Computed values

monoclinic HfO2 (P21/c), C on O's site next to F on O's site, charge +2, spin 1/2, on the O site with 3 Hf at a mean 2.08 Å and the O site with 3 Hf at a mean 2.08 Å, about C1 symmetry, nucleus: Hf with 5 O at 2.09 to 2.16 Å, 1 C at 2.20 Å and 1 F at 2.25 Å, 2.2 Å from the atom with the most spin
functional: PBEsol on HSE06 geometries
remark: the isotropic part lacks core polarization
isotropic ¹⁷⁷Hf hyperfine coupling a: 7.47 MHz
axial ¹⁷⁷Hf hyperfine coupling b (A∥ = a + 2b): 4.56 MHz